Cu₂ZrIn (Fm3̄m) (temperature: 1550, phases: melt) was studied in DFT-r2SCAN, where its liquid density at 1550 K from ab initio molecular dynamics equals 7.30 g/cm³, its average atomic diffusion coefficient in the melt at 1550 K from ab initio molecular dynamics equals 1.5 10⁻⁵ cm²/s and its AIMD DOS at EF of the melt at 1550 K equals 0.63 per eV and atom.